DFT results

Hf3Fe4Al [P4/mmm] / r2SCAN / aluminum electric field gradient (Vzz): -0.30 ×10²¹ V/m² / EFG asymmetry (Al): 0.00 / modulus of the aluminum nuclear quadrupole coupling e²Qq/h: 1.05 MHz / highest pure quadrupole resonance frequency of aluminum: 0.316 MHz
K₃Lu₂As₃ [P2₁/m, #11] / r2SCAN+rVV10 / lutetium electric field gradient (Vzz): -23.2 ×10²¹ V/m² / EFG asymmetry (Lu): 0.86 / modulus of the lutetium nuclear quadrupole coupling e²Qq/h: 1954 MHz / highest pure quadrupole resonance frequency of lutetium: 385 MHz
Ti₂MnFe [P4/mmm, #123] / r2SCAN / titanium electric field gradient (Vzz): -0.06 ×10²¹ V/m² / EFG asymmetry (Ti): 0.00 / modulus of the titanium nuclear quadrupole coupling e²Qq/h: 0.357 MHz / highest pure quadrupole resonance frequency of titanium: 0.076 MHz / manganese electric field gradient (Vzz): 0.00 ×10²¹ V/m² / iron electric field gradient (Vzz): 0.04 ×10²¹ V/m²
Zr4InSnC2 [P-6m2] / r2SCAN / carbon electric field gradient (Vzz): 0.12 ×10²¹ V/m² / EFG asymmetry (C): 0.00
Sc2Ru3Si5 [Ibam] / r2SCAN / scandium electric field gradient (Vzz): 2.41 ×10²¹ V/m² / EFG asymmetry (Sc): 0.01 / modulus of the scandium nuclear quadrupole coupling e²Qq/h: 12.8 MHz / highest pure quadrupole resonance frequency of scandium: 2.74 MHz
Ba₃SrIr₂O₉ [C2/c, #15] / r2SCAN / strontium electric field gradient (Vzz): 1.92 ×10²¹ V/m² / EFG asymmetry (Sr): 0.85 / modulus of the strontium nuclear quadrupole coupling e²Qq/h: 14.2 MHz / highest pure quadrupole resonance frequency of strontium: 2.22 MHz
PdAgZn₃ [P2₁/m, #11] / r2SCAN / palladium electric field gradient (Vzz): -1.79 ×10²¹ V/m² / EFG asymmetry (Pd): 0.27 / modulus of the palladium nuclear quadrupole coupling e²Qq/h: 28.5 MHz / highest pure quadrupole resonance frequency of palladium: 8.43 MHz / silver electric field gradient (Vzz): -2.32 ×10²¹ V/m² / EFG asymmetry (Ag): 0.49
Ti₂Mn₂Co₂GeSi [P4̄m2, #115] / r2SCAN / silicon electric field gradient (Vzz): -0.021 ×10²¹ V/m² / EFG asymmetry (Si): 0.00